Compound  System  Theory  Remark  Result
InGaZnO4 (amorphous, surface OH: 6.9 nm⁻²)  band of the antisymmetric deformation of CH3 bonded to C (6 modes per cell) at the reacting site before the step O-H* + O-SiH2(NHtBu)* → (O)2SiH2* + tBuNH2 (earlier: SiH2(NHtBu)2 binds at O-H and loses NHtBu as tBuNH2), in-plane cell area of 1.2 nm²  r2SCAN+rVV10  such values missed their lab check in r2SCAN+rVV10; one small patch, and a learned potential made the glass  harmonic vibrational frequency of the band's lowest mode 1461 cm-1; harmonic wavenumber of the highest mode in the band 1505 cm-1; harmonic IR band position for out-of-plane polarization 1499 cm-1; harmonic wavenumber for an electric field parallel to the surface 1485 cm-1
bare Ge(100), with buckled dimers (p(2×2))  band of the rock of CH3 bonded to C (mixed with the rock of CH3 bonded to N; C-C stretch of CH3 bonded to C; the highest in wavenumber of 3 such; 5 modes per cell) at the reacting site after the step Hf(NEtMe)4 → Hf(NEtMe)3* + NEtMe*, 1.3 nm² cell  r2SCAN+rVV10  the product may have lower forms  harmonic vibrational frequency of the band's lowest mode 1056 cm-1; harmonic wavenumber of the highest mode in the band 1092 cm-1; harmonic IR band position for out-of-plane polarization 1072 cm-1; harmonic wavenumber for an electric field parallel to the surface 1063 cm-1
SiO2 (amorphous, surface OH: 4.1 nm⁻²)  band of the O-H stretch of OH bonded to Si (2 modes per cell) at the reacting site after the step O-H* + O-Ru(C5H5)* → (O)2Ru* + CpH (earlier: RuCp2 binds at O-H and loses Cp as CpH), in-plane cell area of 1.5 nm²  r2SCAN+rVV10  such values missed their lab check in r2SCAN+rVV10; one small patch, and a learned potential made the glass; the product may have lower forms  harmonic vibrational frequency of the band's lowest mode 3832 cm-1; harmonic wavenumber of the highest mode in the band 3859 cm-1
Ru(0001) (clean)  band of the antisymmetric deformation of CH3 bonded to N (mixed with the umbrella of CH3 bonded to N; the higher in wavenumber of 2 such; 15 modes per cell) at the reacting site after the step Ti(NMe2)4 → Ti(NMe2)3* + NMe2*, in-plane cell area of 1.0 nm²  r2SCAN+rVV10  such values missed their lab check in r2SCAN+rVV10; the product may have lower forms  harmonic vibrational frequency of the band's lowest mode 1414 cm-1; harmonic wavenumber of the highest mode in the band 1495 cm-1
hydroxyl-terminated monoclinic HfO2(-111) with 2.3 terminal and 2.3 bridged OH per nm²  band of the antisymmetric deformation of CH3 bonded to C (4 modes per cell) at the reacting site after the step O-H* + GaEt3 → O-GaEt2* + C2H6, in-plane cell area of 1.3 nm²  r2SCAN+rVV10  such values missed their lab check in r2SCAN+rVV10; the product may have lower forms  harmonic vibrational frequency of the band's lowest mode 1466 cm-1; harmonic wavenumber of the highest mode in the band 1492 cm-1
hydroxylated hexagonal La2O3(0001), with 10.0 OH per nm²  band of the O-H stretch of OH bonded to three La (the higher in wavenumber of 2 such; 3 modes per cell) at the reacting site before the step O-H* + MoO2Cl2 → O-MoO2Cl* + HCl, 1.2 nm² cell  r2SCAN+rVV10  such values missed their lab check in r2SCAN+rVV10; one of several forms of this termination  harmonic vibrational frequency of the band's lowest mode 3804 cm-1; harmonic wavenumber of the highest mode in the band 3816 cm-1